Relaxed structures from a DFT study of an ordered monolayer of the thiol C6HF5S (R-SH → RS* + H*, R = pentafluorophenyl, H* on a surface anion) on bare anatase TiO2(101)

They can include metastable forms, forms that only their symmetry keeps from distorting, and reference structures, such as a clean host or a free molecule. Many lattices were held, and may come from another functional. Learned potentials proposed many of the starting structures, and made any amorphous part.

A slab (12 C, 10 F, 2 H, 48 O, 2 S and 24 Ti atoms), relaxed in rev-vdW-DF2 with the first 18 atoms held:
98
Lattice="-5.6626 -5.1237 0 5.6626 -5.1237 0 0 0 36" pbc="T T F"
O -0.002 -8.722 1
O -1.889 -3.598 1
O 1.886 -3.598 1
O -1.889 -6.62 1.66
O 1.886 -6.62 1.66
O -0.002 -1.496 1.66
Ti -0.001 -7.128 1.879
Ti -1.889 -2.004 1.879
Ti 1.886 -2.004 1.879
Ti -0.002 -9.903 2.408
O -3.777 -5.164 2.402
O -0.002 -5.164 2.402
O 3.773 -5.164 2.402
Ti -1.89 -4.779 2.408
Ti 1.885 -4.779 2.408
O -0.001 -8.077 3.378
O -1.889 -2.953 3.378
O 1.886 -2.953 3.378
O -1.886 -5.212 4.486
O 1.884 -5.213 4.487
O -0.003 -0.083 4.476
Ti 0 -8.577 5.331
Ti -1.89 -3.471 5.319
Ti 1.884 -3.47 5.322
O -1.89 -8.171 5.396
O 1.887 -8.168 5.394
O -0.003 -3.051 5.395
O -3.778 -6.677 5.979
O -0.001 -6.678 5.993
O 3.773 -6.676 5.984
Ti -0.002 -1.173 6.043
Ti -1.894 -6.313 6.082
Ti 1.891 -6.307 6.082
O 0.003 -9.607 6.887
O -1.906 -4.485 6.891
O 1.893 -4.487 6.891
O 0 -1.56 8.013
O -1.887 -6.692 8.05
O 1.885 -6.69 8.067
Ti -0.002 -9.999 8.839
Ti -1.89 -4.897 8.81
Ti 1.883 -4.899 8.821
O -0.005 -4.497 8.91
O 3.771 -4.497 8.939
O -3.775 -4.494 8.961
O -0.002 -8.139 9.548
O -1.892 -3.012 9.54
O 1.887 -3.007 9.516
Ti -0.004 -2.613 9.573
Ti -1.899 -7.779 9.685
Ti 1.892 -7.767 9.702
O -1.886 -5.932 10.424
O -0.023 -0.823 10.404
O 1.881 -5.907 10.452
O 0.038 -3.028 11.516
O -1.892 -8.128 11.624
O 1.87 -8.096 11.638
Ti -1.872 -6.3 12.313
Ti 1.851 -6.281 12.352
Ti -0.005 -1.178 12.393
O -0.013 -5.985 12.524
O -3.784 -5.907 12.477
O 3.761 -5.871 12.505
O -1.878 -4.431 13.003
O 0.016 -9.549 13.125
Ti -0.013 -3.939 13.081
O 1.834 -4.472 13.202
Ti -3.768 -4.108 13.262
Ti 3.767 -4.09 13.301
O -0.038 -2.293 13.877
O -2.038 -7.379 14.005
O 1.984 -7.4 14.028
H -2.485 -6.895 14.758
H 2.296 -6.997 14.873
F -0.555 -4.667 15.259
S 3.908 -5.126 15.507
S -3.639 -5.117 15.553
F -0.257 -7.629 16.181
C -1.191 -3.917 16.233
C -2.548 -4.125 16.512
F 0.883 -2.821 16.56
C 3.681 -4.03 16.849
C -0.39 -3.036 16.941
C -1.221 -7.993 17.062
F 1.912 -5.405 17.65
C -3.015 -3.494 17.681
C 2.736 -4.345 17.836
F 1.381 -8.827 18.099
C -0.903 -2.392 18.064
C -1.412 -7.188 18.182
F -0.665 -6.076 18.359
C -2.213 -2.659 18.458
F -0.138 -1.533 18.762
C 2.543 -3.566 18.97
C -2.363 -7.532 19.141
F 2.958 -7.209 19.571
F 1.585 -3.887 19.864
F -2.556 -6.742 20.213

A slab (12 C, 10 F, 2 H, 48 O, 2 S and 24 Ti atoms), relaxed in rev-vdW-DF2 with the first 18 atoms held:
98
Lattice="-9.4376 5.1237 0 -1.8875 -5.1237 0 0 0 36" pbc="T T F"
O -1.889 -3.598 1
O -7.552 1.525 1
O -3.777 1.525 1
O -7.552 -1.496 1.66
O -3.777 -1.496 1.66
O -9.44 3.627 1.66
Ti -5.664 -2.004 1.879
Ti -1.889 -2.004 1.879
Ti -7.551 3.12 1.879
Ti -1.89 -4.779 2.408
O -9.439 -0.04 2.402
O -5.664 -0.04 2.402
O -1.889 -0.04 2.402
Ti -7.552 0.345 2.408
Ti -3.777 0.345 2.408
O -5.664 -2.953 3.378
O -1.889 -2.953 3.378
O -7.552 2.171 3.378
O -7.553 -0.092 4.488
O -3.774 -0.087 4.472
O -9.437 5.031 4.485
Ti -1.889 -3.477 5.319
Ti -7.552 1.646 5.318
Ti -3.776 1.662 5.332
O -3.773 -3.056 5.393
O -9.438 2.066 5.398
O -5.667 2.069 5.398
O -5.664 -1.559 5.98
O -1.886 -1.558 5.984
Ti -3.772 -1.177 6.042
O -7.551 3.563 5.99
Ti -7.556 -1.197 6.087
Ti -9.438 3.927 6.082
O -1.879 -4.496 6.891
O -7.551 0.632 6.895
O -3.786 0.631 6.884
O -3.778 -1.572 8.008
O -7.548 -1.575 8.058
O -9.428 3.545 8.057
Ti -1.885 -4.904 8.809
Ti -7.549 0.219 8.807
Ti -3.773 0.234 8.846
O -9.436 0.623 8.944
O -1.882 0.614 8.907
O -5.669 0.618 8.956
O -5.664 -3.023 9.527
O -1.881 -3.017 9.524
Ti -3.768 -2.62 9.568
O -7.55 2.103 9.559
Ti -9.436 2.462 9.691
Ti -5.671 2.463 9.705
O -7.583 -0.8 10.433
O -3.774 -0.84 10.399
O -9.431 4.317 10.435
O -3.76 -3.051 11.511
O -9.439 2.116 11.644
O -5.652 2.145 11.635
Ti -7.553 -1.162 12.316
Ti -9.476 3.974 12.324
Ti -3.775 -1.217 12.412
O -1.899 -0.852 12.466
O -9.447 -0.763 12.512
O -5.676 -0.801 12.452
O -3.781 0.672 13.044
Ti -3.804 -3.971 13.065
O -1.935 -4.479 13.185
O -7.537 0.66 13.172
Ti -9.454 1.035 13.283
Ti -5.666 1.004 13.298
O -3.811 -2.347 13.893
O -9.389 2.875 13.975
O -5.683 2.874 14.01
H -9.566 3.183 14.891
H -6.001 3.233 14.868
F -2.483 0.156 15.239
S -5.643 0.119 15.559
S -9.48 0.169 15.587
C -3.023 0.885 16.275
F -0.725 -1.916 16.437
C -4.402 0.912 16.514
F -2.682 -3.645 16.762
C -3.989 -3.574 17.069
C -9.196 1.076 17.063
C -9.549 2.401 17.361
C -4.781 1.603 17.682
F -8.306 -0.933 17.975
F -6.081 1.609 18.045
C -4.411 -2.854 18.181
C -8.671 0.356 18.152
C -5.768 -2.845 18.501
C -9.382 2.973 18.617
F -9.743 4.26 18.825
F -3.515 -2.197 18.944
C -8.512 0.892 19.424
F -6.192 -2.193 19.598
C -8.857 2.221 19.663
F -7.991 0.144 20.415
F -8.677 2.772 20.876

A slab (12 C, 10 F, 2 H, 48 O, 2 S and 24 Ti atoms), relaxed in rev-vdW-DF2 with the first 18 atoms held:
98
Lattice="-5.6626 -5.1237 0 5.6626 -5.1237 0 0 0 36" pbc="T T F"
O -0.002 -8.722 1
O -1.889 -3.598 1
O 1.886 -3.598 1
O -1.889 -6.62 1.66
O 1.886 -6.62 1.66
O -0.002 -1.496 1.66
Ti -0.001 -7.128 1.879
Ti -1.889 -2.004 1.879
Ti 1.886 -2.004 1.879
Ti -0.002 -9.903 2.408
O -3.777 -5.164 2.402
O -0.002 -5.164 2.402
O 3.773 -5.164 2.402
Ti -1.89 -4.779 2.408
Ti 1.885 -4.779 2.408
O -0.001 -8.077 3.378
O -1.889 -2.953 3.378
O 1.886 -2.953 3.378
O -1.887 -5.213 4.484
O 1.885 -5.214 4.489
O -0.003 -0.084 4.474
Ti 0.003 -8.568 5.32
Ti -1.894 -3.474 5.319
Ti 1.886 -3.483 5.333
O -1.888 -8.173 5.396
O 1.887 -8.171 5.398
O -0.005 -3.051 5.393
O -3.778 -6.677 5.977
O -0.001 -6.68 5.991
O 3.773 -6.677 5.987
Ti -0.002 -1.184 6.031
Ti -1.897 -6.317 6.083
Ti 1.892 -6.301 6.098
O 0 -9.61 6.883
O -1.899 -4.489 6.89
O 1.891 -4.485 6.899
O -1.896 -6.697 8.049
O 0.008 -1.563 8.021
O 1.885 -6.689 8.063
Ti 0.004 -9.972 8.796
Ti -1.901 -4.903 8.808
Ti 1.89 -4.931 8.871
O -0.003 -4.496 8.919
O 3.773 -4.495 8.941
O -3.777 -4.51 8.959
O 0.002 -8.139 9.535
O -1.89 -3.014 9.524
O 1.884 -3.012 9.553
Ti -0.003 -2.635 9.555
Ti -1.899 -7.781 9.693
Ti 1.897 -7.756 9.722
O -1.871 -5.929 10.421
O -0.04 -0.812 10.406
O 1.892 -5.934 10.463
O -1.871 -8.125 11.627
O 1.89 -8.145 11.611
O -0.006 -3.014 11.553
Ti -1.9 -6.309 12.311
Ti 0.033 -1.061 12.286
O -3.778 -5.95 12.43
Ti 1.88 -6.384 12.493
O -0.006 -5.93 12.509
O 3.76 -5.904 12.553
Ti -0.009 -4.016 13.031
O 0.018 -9.567 13.093
O -1.879 -4.448 13.086
O 1.834 -4.457 13.222
Ti 3.742 -4.099 13.327
Ti -3.75 -4.018 13.334
O 0.014 -2.287 13.946
O 1.914 -7.456 14.007
O -1.991 -7.372 14
H -2.423 -6.881 14.765
H 0.189 -1.965 14.858
S -3.725 -5.335 15.485
S 3.93 -4.974 15.546
F -0.764 -4.48 15.525
F -0.179 -7.514 16.269
C -1.572 -3.877 16.458
C -2.895 -4.297 16.626
C 3.622 -3.798 16.804
F 0.255 -2.46 16.978
C -1.239 -7.798 17.06
C -1 -2.894 17.25
F 1.759 -5.102 17.506
C 2.577 -4.043 17.706
C -3.56 -3.79 17.754
F 0.864 -9.36 18.057
C -1.473 -6.972 18.156
C -1.713 -2.348 18.312
F -0.665 -5.919 18.405
C -2.994 -2.826 18.584
C 2.323 -3.224 18.8
C -2.533 -7.235 19.022
F -1.168 -1.377 19.068
F 1.975 -7.455 19.626
F 1.274 -3.473 19.611
F -2.778 -6.41 20.058

A slab (6 C, 5 F, 1 H, 32 O, 1 S and 16 Ti atoms), relaxed in rev-vdW-DF2 with the first 12 atoms held:
61
Lattice="1.8875 5.1237 0 -7.5501 0 0 0 0 36" pbc="T T F"
O -3.777 1.525 1
O -0.002 1.525 1
O -5.664 3.627 1.66
O -1.889 3.627 1.66
Ti -3.776 3.12 1.879
Ti -0.001 3.12 1.879
Ti -3.777 0.345 2.408
Ti -0.002 0.345 2.408
O -3.777 5.083 2.402
O -0.002 5.083 2.402
O -3.776 2.171 3.378
O -0.001 2.171 3.378
O -5.662 5.033 4.484
O -1.886 5.035 4.474
Ti 0.002 1.648 5.319
Ti -3.771 1.661 5.338
O -5.662 2.072 5.394
O -1.883 2.068 5.395
O -3.772 3.563 5.985
O 0.002 3.57 5.98
Ti -1.882 3.949 6.043
Ti -5.664 3.928 6.079
O -3.778 0.625 6.888
O 0.016 0.629 6.891
O -5.667 3.539 8.049
O -1.882 3.542 8.023
Ti 0.004 0.209 8.808
Ti -3.766 0.216 8.86
O -5.659 0.606 8.949
O -1.878 0.608 8.917
O -3.772 2.093 9.518
O 0.005 2.094 9.55
Ti -1.877 2.5 9.583
Ti -5.66 2.451 9.686
O -5.64 4.301 10.423
O -1.867 4.274 10.425
O -1.948 2.047 11.538
O -5.641 2.114 11.633
Ti -5.659 3.954 12.314
Ti -1.865 3.876 12.462
O -3.749 4.342 12.479
O 0.014 4.257 12.465
O -0.001 0.679 13.07
Ti -1.883 1.108 13.074
O -3.744 0.583 13.288
Ti -5.637 1.007 13.285
O -1.881 2.739 13.922
O -5.553 2.876 13.994
H -5.137 3.289 14.792
F -1.391 0.112 15.337
S -5.853 0.22 15.598
C -0.893 1.089 16.18
C -7.066 1.27 16.323
F -3.151 1.63 16.583
C -1.849 1.874 16.804
C 0.847 2.344 17.157
F -5.401 2.639 17.355
C -1.451 2.921 17.63
C -0.087 3.154 17.796
F -2.359 3.695 18.246
F 0.325 4.178 18.575

A slab (6 C, 5 F, 1 H, 32 O, 1 S and 16 Ti atoms), relaxed in rev-vdW-DF2 with the first 12 atoms held:
61
Lattice="1.8875 5.1237 0 -7.5501 0 0 0 0 36" pbc="T T F"
O -3.777 1.525 1
O -0.002 1.525 1
O -5.664 3.627 1.66
O -1.889 3.627 1.66
Ti -3.776 3.12 1.879
Ti -0.001 3.12 1.879
Ti -3.777 0.345 2.408
Ti -0.002 0.345 2.408
O -3.777 5.083 2.402
O -0.002 5.083 2.402
O -3.776 2.171 3.378
O -0.001 2.171 3.378
O -5.659 5.037 4.474
O -1.889 5.032 4.486
Ti -3.772 1.645 5.321
Ti 0.001 1.661 5.333
O -5.659 2.068 5.395
O -1.888 2.07 5.395
O -3.773 3.568 5.989
O 0.001 3.565 5.975
Ti -5.658 3.944 6.042
Ti -1.889 3.93 6.085
O -3.76 0.627 6.891
O -0.01 0.629 6.888
O -5.675 3.544 8.013
O -1.872 3.542 8.06
Ti -3.77 0.206 8.816
Ti 0.001 0.229 8.845
O -5.658 0.613 8.905
O -1.887 0.613 8.963
O -3.769 2.107 9.515
O 0 2.088 9.56
Ti -5.653 2.495 9.571
Ti -1.895 2.462 9.711
O -5.649 4.273 10.404
O -1.89 4.317 10.44
O -5.623 2.053 11.532
O -1.931 2.129 11.655
Ti -1.904 3.961 12.344
Ti -5.641 3.914 12.403
O 0.003 4.358 12.44
O -3.771 4.305 12.465
Ti -5.643 1.162 13.1
O 0.017 0.649 13.151
O -3.795 0.633 13.281
Ti -1.842 0.99 13.308
O -5.673 2.807 13.891
O -1.826 2.873 14.008
H -1.514 3.235 14.869
F -6.371 0.678 15.527
S -1.972 0.286 15.632
C -4.96 4.712 16.219
C 1.221 4.448 16.298
F -2.697 4.288 16.751
C -3.997 3.944 16.859
C 0.884 3.326 17.078
F -0.409 2.937 17.174
C -4.37 2.857 17.642
C -5.724 2.554 17.749
F -3.446 2.127 18.29
F -6.118 1.494 18.489

A slab (12 C, 10 F, 2 H, 80 O, 2 S and 40 Ti atoms), relaxed in rev-vdW-DF2 with the first 30 atoms held:
146
Lattice="-7.5501 -10.2475 0 5.6626 -5.1237 0 0 0 36" pbc="T T F"
O -1.89 -13.846 1
O -3.777 -8.722 1
O -0.002 -8.722 1
O -1.89 -3.598 1
O 1.886 -3.598 1
O -3.777 -11.744 1.66
O -0.002 -11.744 1.66
O -1.889 -6.62 1.66
O 1.886 -6.62 1.66
O -0.002 -1.496 1.66
Ti -1.889 -12.252 1.879
Ti -3.776 -7.128 1.879
Ti -0.001 -7.128 1.879
Ti 3.774 -7.128 1.879
Ti 1.886 -2.004 1.879
Ti -1.89 -15.026 2.408
O -5.664 -10.288 2.402
O -1.889 -10.288 2.402
Ti -3.777 -9.903 2.408
Ti -0.002 -9.903 2.408
O -3.777 -5.164 2.402
O -0.002 -5.164 2.402
O 3.773 -5.164 2.402
Ti -1.89 -4.779 2.408
Ti 1.885 -4.779 2.408
O -1.889 -13.2 3.378
O -3.776 -8.077 3.378
O -0.002 -8.077 3.378
O -1.889 -2.953 3.378
O 1.886 -2.953 3.378
O -3.776 -10.337 4.475
O -0.002 -10.34 4.486
O -1.893 -5.208 4.473
O 1.889 -5.21 4.477
O 0 -0.092 4.487
Ti -1.885 -13.721 5.32
Ti -3.782 -8.587 5.335
Ti 0.001 -8.617 5.332
Ti 1.892 -3.461 5.338
Ti -1.891 -3.448 5.323
O -3.773 -13.303 5.395
O -5.666 -8.18 5.4
O -1.888 -8.177 5.392
O 1.887 -8.176 5.395
O -0.001 -3.049 5.395
O -5.661 -11.806 5.986
O -1.888 -11.804 5.983
Ti -3.768 -11.421 6.045
O -3.776 -6.682 5.981
O -0.001 -6.676 5.977
O 3.773 -6.68 5.983
Ti -1.884 -6.31 6.025
Ti 1.875 -6.296 6.045
Ti -0.003 -11.435 6.101
Ti 0.001 -1.192 6.082
O -1.879 -14.742 6.895
O -3.779 -9.624 6.889
O 0.003 -9.621 6.895
O -1.877 -4.49 6.885
O 1.879 -4.495 6.892
O -3.777 -11.834 8.025
O -1.895 -6.698 8.01
O 1.892 -6.701 8.025
O -0.002 -11.836 8.055
O -0.005 -1.587 8.056
Ti -1.879 -15.157 8.813
Ti -1.891 -4.871 8.801
Ti 0.006 -10.089 8.866
Ti -3.79 -10.034 8.858
O -1.887 -9.649 8.921
O 1.892 -9.644 8.927
Ti 1.9 -4.902 8.863
O 3.782 -4.513 8.924
O -5.665 -9.648 8.955
O -0.001 -4.517 8.958
O -3.773 -8.158 9.521
O -0.004 -8.146 9.494
Ti -1.88 -7.781 9.533
O 1.888 -3.031 9.537
O -1.883 -13.277 9.555
Ti -3.76 -12.87 9.591
Ti 1.866 -7.746 9.582
O -1.892 -3.035 9.551
Ti -5.66 -7.782 9.741
Ti 0.004 -2.665 9.691
O -3.76 -11.098 10.426
O -1.883 -5.975 10.407
O 1.903 -5.974 10.43
O 0.008 -0.825 10.431
O 0.011 -11.082 10.456
O -1.888 -8.19 11.537
O 1.791 -8.201 11.539
O -3.812 -13.322 11.553
O -5.615 -8.191 11.622
O 0.014 -3.019 11.638
Ti -1.901 -6.228 12.293
Ti 0.028 -1.161 12.327
O -1.87 -11.056 12.44
Ti 0.009 -11.568 12.5
Ti -3.782 -11.479 12.461
O -5.631 -11.057 12.471
Ti 1.927 -6.367 12.462
O -3.776 -6.001 12.498
O 3.788 -5.982 12.473
O 0.017 -5.92 12.492
Ti -1.859 -9.182 13.013
O -1.909 -4.452 13.022
O -1.887 -14.717 13.126
Ti 1.837 -9.139 13.077
Ti 3.798 -4.001 13.096
O -0.013 -9.652 13.314
O -3.712 -9.634 13.294
O 1.917 -4.534 13.299
Ti 0.041 -4.112 13.272
Ti -5.631 -9.203 13.398
O -3.75 -12.614 13.929
O -1.806 -7.459 13.949
O 1.902 -7.512 13.921
O -0.031 -12.599 14.014
O 0.09 -2.263 14.002
H -1.384 -7.023 14.733
H 0.521 -1.827 14.789
F -3.386 -4.968 15.305
F 4.339 -4.925 15.509
S -5.777 -10.276 15.59
S -0.284 -4.963 15.571
C -2.86 -4.024 16.167
C -2.56 -14.222 16.271
C -1.165 -14.208 16.348
C -1.475 -3.891 16.303
F 0.556 -8.503 16.594
C 1.878 -8.328 16.803
F 2.84 -3.126 16.793
C -3.371 -13.286 16.9
C -0.608 -13.153 17.092
C -1.061 -2.835 17.134
F -4.93 -7.922 17.207
F 0.255 -2.607 17.326
C -2.785 -12.256 17.631
C 2.329 -7.296 17.621
C -1.393 -12.189 17.717
C 3.703 -7.111 17.777
F 1.458 -6.485 18.244
F -3.549 -11.34 18.251
F -0.815 -11.187 18.412
F 4.156 -6.102 18.55

A slab (12 C, 10 F, 2 H, 80 O, 2 S and 40 Ti atoms), relaxed in rev-vdW-DF2 with the first 30 atoms held:
146
Lattice="-7.5501 -10.2475 0 5.6626 -5.1237 0 0 0 36" pbc="T T F"
O -1.89 -13.846 1
O -3.777 -8.722 1
O -0.002 -8.722 1
O -1.89 -3.598 1
O 1.886 -3.598 1
O -3.777 -11.744 1.66
O -0.002 -11.744 1.66
O -1.889 -6.62 1.66
O 1.886 -6.62 1.66
O -0.002 -1.496 1.66
Ti -1.889 -12.252 1.879
Ti -3.776 -7.128 1.879
Ti -0.001 -7.128 1.879
Ti 3.774 -7.128 1.879
Ti 1.886 -2.004 1.879
Ti -1.89 -15.026 2.408
O -5.664 -10.288 2.402
O -1.889 -10.288 2.402
Ti -3.777 -9.903 2.408
Ti -0.002 -9.903 2.408
O -3.777 -5.164 2.402
O -0.002 -5.164 2.402
O 3.773 -5.164 2.402
Ti -1.89 -4.779 2.408
Ti 1.885 -4.779 2.408
O -1.889 -13.2 3.378
O -3.776 -8.077 3.378
O -0.002 -8.077 3.378
O -1.889 -2.953 3.378
O 1.886 -2.953 3.378
O -3.776 -10.337 4.474
O -0.001 -10.34 4.485
O -1.893 -5.208 4.473
O 1.888 -5.21 4.477
O 0 -0.092 4.486
Ti -1.885 -13.722 5.32
Ti -3.782 -8.587 5.336
Ti 0.001 -8.618 5.331
Ti 1.892 -3.462 5.338
Ti -1.891 -3.448 5.323
O -3.773 -13.304 5.395
O -5.666 -8.18 5.4
O -1.888 -8.177 5.392
O 1.887 -8.177 5.395
O -0.001 -3.05 5.395
O -5.661 -11.806 5.986
O -1.888 -11.804 5.982
Ti -3.768 -11.422 6.044
O -3.776 -6.683 5.98
O -0.001 -6.676 5.977
O 3.773 -6.68 5.982
Ti -1.884 -6.31 6.024
Ti 1.874 -6.297 6.044
Ti -0.003 -11.435 6.1
Ti 0.001 -1.192 6.08
O -1.88 -14.743 6.895
O -3.779 -9.625 6.888
O 0.003 -9.622 6.895
O -1.877 -4.491 6.885
O 1.879 -4.495 6.892
O -3.777 -11.836 8.024
O -1.895 -6.698 8.01
O 1.892 -6.702 8.025
O -0.002 -11.837 8.053
O -0.005 -1.588 8.055
Ti -1.879 -15.159 8.813
Ti -1.892 -4.873 8.801
Ti 0.006 -10.09 8.866
Ti -3.79 -10.036 8.858
O -1.886 -9.651 8.921
O 1.891 -9.646 8.927
Ti 1.9 -4.904 8.863
O 3.782 -4.515 8.925
O -5.665 -9.65 8.955
O -0.002 -4.519 8.958
O -3.773 -8.16 9.52
O -0.005 -8.147 9.493
Ti -1.88 -7.783 9.532
O 1.888 -3.033 9.536
O -1.883 -13.278 9.553
Ti -3.759 -12.872 9.589
Ti 1.866 -7.748 9.581
O -1.892 -3.036 9.55
Ti -5.661 -7.784 9.74
Ti 0.003 -2.667 9.69
O -3.761 -11.1 10.424
O -1.884 -5.977 10.406
O 1.901 -5.975 10.43
O 0.007 -0.827 10.431
O 0.012 -11.084 10.455
O -1.887 -8.193 11.535
O 1.791 -8.204 11.538
O -3.81 -13.325 11.552
O -5.617 -8.194 11.62
O 0.013 -3.022 11.636
Ti -1.902 -6.231 12.293
Ti 0.027 -1.166 12.328
O -1.871 -11.06 12.44
Ti 0.007 -11.571 12.499
Ti -3.783 -11.483 12.46
O -5.632 -11.062 12.471
Ti 1.927 -6.372 12.461
O -3.776 -6.005 12.498
O 3.787 -5.987 12.475
O 0.016 -5.925 12.491
Ti -1.86 -9.184 13.011
O -1.91 -4.455 13.02
O -1.888 -14.722 13.126
Ti 1.837 -9.143 13.075
Ti 3.798 -4.004 13.095
O -0.013 -9.656 13.311
O -3.713 -9.636 13.29
O 1.917 -4.537 13.297
Ti 0.041 -4.117 13.271
Ti -5.632 -9.206 13.397
O -3.751 -12.618 13.928
O -1.807 -7.464 13.948
O 1.901 -7.518 13.921
O -0.031 -12.602 14.013
O 0.088 -2.269 14.003
H -1.385 -7.026 14.732
H 0.514 -1.833 14.792
F -3.39 -4.984 15.298
F 4.343 -4.905 15.522
S -5.775 -10.277 15.588
S -0.287 -4.976 15.566
C -2.866 -4.041 16.162
C -2.546 -14.2 16.273
C -1.15 -14.197 16.345
C -1.481 -3.905 16.297
F 0.549 -8.524 16.589
C 1.871 -8.347 16.798
F 2.864 -3.079 16.796
C -3.346 -13.25 16.895
C -0.58 -13.141 17.076
C -1.068 -2.847 17.127
F -4.901 -7.92 17.185
F 0.248 -2.617 17.316
C -2.746 -12.216 17.611
C 2.321 -7.314 17.615
C -1.354 -12.161 17.69
C 3.694 -7.125 17.769
F -3.498 -11.282 18.22
F 1.449 -6.504 18.238
F -0.765 -11.156 18.372
F 4.146 -6.115 18.542

A slab (12 C, 10 F, 2 H, 80 O, 2 S and 40 Ti atoms), relaxed in rev-vdW-DF2 with the first 30 atoms held:
146
Lattice="-9.4376 5.1237 0 0 -10.2475 0 0 0 36" pbc="T T F"
O -0.002 -8.722 1
O -5.665 -3.598 1
O -1.889 -3.598 1
O -7.552 1.525 1
O -3.777 1.525 1
O -5.664 -6.62 1.66
O -1.889 -6.62 1.66
O -7.552 -1.497 1.66
O -3.777 -1.497 1.66
O -0.002 -1.496 1.66
Ti -3.776 -7.128 1.879
Ti -0.001 -7.128 1.879
Ti -5.664 -2.004 1.879
Ti -1.889 -2.004 1.879
Ti -7.551 3.12 1.879
Ti -0.002 -9.903 2.408
O -7.552 -5.164 2.402
O -3.777 -5.164 2.402
O -0.002 -5.164 2.402
Ti -5.665 -4.779 2.408
Ti -1.89 -4.779 2.408
O -5.664 -0.04 2.402
O -1.889 -0.041 2.402
Ti -7.552 0.345 2.408
Ti -3.777 0.345 2.408
O -3.776 -8.077 3.378
O -0.001 -8.077 3.378
O -5.664 -2.953 3.378
O -1.889 -2.953 3.378
O -7.552 2.171 3.378
O -5.665 -5.211 4.473
O -1.886 -5.216 4.489
O -7.554 -0.092 4.475
O -3.778 -0.091 4.483
O -0.003 -0.087 4.474
Ti -0.005 -8.585 5.339
Ti -5.667 -3.453 5.322
Ti -1.887 -3.489 5.333
Ti -3.77 1.646 5.319
Ti -7.556 1.659 5.338
O -1.89 -8.179 5.402
O -7.551 -3.051 5.39
O -3.778 -3.056 5.397
O -0.003 -3.056 5.394
O -5.662 2.068 5.391
O -3.777 -6.68 5.976
O -0.003 -6.683 5.994
Ti -5.66 -6.311 6.03
O -5.664 -1.558 5.983
O -1.889 -1.556 5.977
Ti -7.553 -1.172 6.045
Ti -0.006 -1.174 6.038
O -7.552 3.564 5.978
Ti -1.895 -6.309 6.098
Ti -3.767 -1.197 6.078
O -9.437 -4.499 6.887
O -5.661 -4.496 6.884
O -1.896 -4.497 6.901
O -7.551 0.621 6.886
O -3.77 0.627 6.892
O -5.654 -6.707 8.014
O -7.548 -1.587 8.031
O -3.776 -1.59 8.047
O -0.014 -1.58 8.017
O -1.903 -6.712 8.059
Ti -5.667 -4.876 8.802
Ti -3.761 0.207 8.811
Ti -0.006 -10.029 8.861
Ti -1.885 -4.957 8.866
O -7.548 -4.521 8.931
O -0.006 -4.529 8.927
Ti -7.564 0.205 8.865
O -5.66 0.604 8.916
O -1.891 0.602 8.947
O -3.777 -4.519 8.952
O -0.003 -8.153 9.512
O -5.667 -3.038 9.548
O -1.888 -3.032 9.547
O -7.555 2.096 9.484
Ti -5.663 2.465 9.55
O -3.779 -8.164 9.57
Ti -7.559 -2.621 9.601
Ti -0.01 -2.622 9.572
Ti -1.893 -7.784 9.73
Ti -3.761 -2.672 9.677
O -5.65 -5.973 10.4
O -7.545 -0.848 10.434
O -3.774 -0.83 10.421
O -9.435 4.267 10.423
O -1.882 -5.967 10.458
O -9.395 2.035 11.535
O -5.763 2.063 11.55
O -1.824 -8.194 11.623
O -7.627 -3.077 11.564
O -3.774 -3.019 11.622
Ti -5.681 -6.24 12.287
Ti -3.732 -1.172 12.316
O -5.662 -0.794 12.449
Ti -1.849 -6.432 12.471
O -7.549 -5.986 12.47
O -3.75 -5.936 12.472
Ti -7.552 -1.253 12.494
Ti -0.011 -1.235 12.475
O -9.416 -0.867 12.513
O -1.88 -0.83 12.468
O -5.669 -4.471 13.043
Ti -5.665 1.067 13.037
Ti -7.562 -4.016 13.106
O -3.787 0.679 13.08
Ti -9.411 1.12 13.068
O -1.842 -4.507 13.246
Ti -3.704 -4.134 13.24
O -9.422 -4.543 13.324
O -7.542 0.602 13.312
Ti -1.882 -9.179 13.399
O -7.48 -2.387 13.944
O -0.017 -2.386 13.923
O -5.572 2.812 13.944
O -1.938 -7.461 14.007
O -3.732 -2.284 13.99
H -5.102 -6.957 14.684
H -3.306 -1.823 14.769
F -5.278 0.106 15.28
F -7.022 -4.824 15.403
S -3.926 -5.11 15.517
S -2.169 -0.016 15.617
C -6.368 -3.929 16.228
C -4.734 0.967 16.22
C -4.975 -3.969 16.347
C -3.349 1.028 16.41
F -8.498 -2.998 16.71
F -6.971 1.644 16.657
C -7.166 -3.001 16.885
C -5.651 1.749 16.914
C -4.41 -3.012 17.209
C -2.924 -8.285 17.372
F -3.072 -2.979 17.391
F -1.612 -8.14 17.633
C -6.567 -2.057 17.718
C -5.182 -2.07 17.883
C -5.185 2.665 17.854
C -3.814 -7.478 18.079
F -7.316 -1.139 18.355
F -6.047 -6.782 18.51
F -4.599 -1.16 18.693
F -3.356 -6.575 18.967
